DFT results

Ba2Cu2O3 (barium copper oxide) (C2/m, monoclinic) by AK13 -> mean electronic dielectric constant ε_∞ 3.863, zero-frequency electronic refractive index (directional average) 1.966
In3Al2P2As3 (Imm2, orthorhombic), [100]–[001] shear strain: +3% by DFT-PBEsol -> lowest optical-branch frequency at the BZ center (negative for an imaginary mode) 44.27 cm-1
V4GaGe (vanadium gallium germanide) (P4/mmm, tetragonal) by DFT-HSE06 -> density of electronic states g(E) within roughly 0.2 eV on either side of the Fermi level 0.410 states/eV per atom, Voigt–Reuss–Hill shear modulus 93.81 GPa, E_VRH 241.7 GPa, C11 285.7 GPa, C12 165.8 GPa, C13 121.4 GPa
SrZnO2 (strontium zinc oxide) (R-3m, rhombohedral), -2.4% biaxial strain parallel to (0001) by SevenNet-0 (machine-learned potential) -> strain energy per atom 5.585 meV atom⁻¹, ⟨σ_∥⟩ (tension positive) -1.952 GPa
Sr4SbBiO (I4mm, tetragonal) by DFT-r2SCAN -> mean atomic volume 31.4 Å3/atom
NbTa3Si2 (Fmm2), on the lattice of HfTa3Si2 by DFT (LDA) -> density of electronic states g(E) within roughly 0.2 eV on either side of the Fermi level 0.612 states/eV per atom
ScGaAl2N4 (scandium gallium aluminum nitride) (Cmmm, orthorhombic), pressure: 4 GPa by r2SCAN+rVV10 -> mean atomic volume 9.2 Å3/atom
BaWSe4 (barium tungsten selenide) (I4_1/amd, tetragonal), -1% biaxial strain parallel to (001) by DFT-r2SCAN (remark: doubtful) -> mean electronic dielectric constant ε_∞ 5.127, zero-frequency electronic refractive index (directional average) 2.264